Simulation summary

At the r2SCAN meta-GGA level, N on Si's site at the C core of the Lomer edge dislocation in SiC in F-43m (Burgers vector 1/2⟨110⟩, line along ⟨110⟩, glide plane (001), core structure: 5/7 ring, one defect per 12.3 Å of line) (remark: this method missed its lab check in Si; the crystal between the cell's cores is strongly sheared) shows a binding energy to the dislocation (positive if they attract, Fermi level 0.34 eV above the valence band) of 2.63 eV and a binding energy to the dislocation (positive if they attract, Fermi level 1.66 eV above the valence band) of 2.63 eV.
According to HSE06 on r²SCAN geometries, Au on Ga's site at the As core of the Frank partial of vacancy type in GaAs in F-43m (Burgers vector 1/3⟨111⟩, line along ⟨110⟩, fault plane (111), lowest core structure found, one defect per 16.0 Å of line) (remark: the same calculation in r2SCAN missed its lab check in Si; the clean core has a lower form, which was corrected for; the core shifts or is rebuilt, so it depends on the defects' spacing) has a binding energy to the dislocation (positive if they attract, Fermi level 0.26 eV above the valence band) of 2.33 eV and a binding energy to the dislocation (positive if they attract, Fermi level 1.22 eV above the valence band) of 1.10 eV.
According to HSE06 on r²SCAN geometries, 30° Shockley partial dislocation with an Zr interstitial in silicon in Fd-3m (Burgers vector 1/6⟨112⟩, line along ⟨110⟩, glide plane (111), core structure: glide set, with its core atoms paired along the line, one defect per 15.4 Å of line) (remark: the same calculation in r2SCAN missed its lab check) has a binding energy to the dislocation (positive if they attract, Fermi level 0.16 eV above the valence band) of 0.86 eV and a binding energy to the dislocation (positive if they attract, Fermi level 1.11 eV above the valence band) of 0.92 eV.